Q: What does DFT-HSE06 give for Al7P4SbAs2 [P1] (remark: doubtful: it includes the strain energy of another functional's geometry)?
A: The E_mix (ref. Al7P4Sb3 and Al7P4As3, both R3) is 5.652 meV per atom.